DFT results

| compound | theory | O-H separation at the saddle point for the dissociating bond [angstrom] | ν_imag of the transition state (magnitude, slab frozen) [cm⁻¹] | net atomic Bader charges summed over the adsorbate in the transition state [e] | zero-point energy correction to the forward activation energy [eV] |
|---|---|---|---|---|---|
| CHOH* → HCO* + H* on the Al-terminated NiAl(100) surface | rev-vdW-DF2 | 1.31 | 1360 | -2.10 | -0.17 |
| the reaction CH3OH* → CH3O* + H* on Ir(100) | rev-vdW-DF2 | 1.28 | 1291 | -0.11 | -0.20 |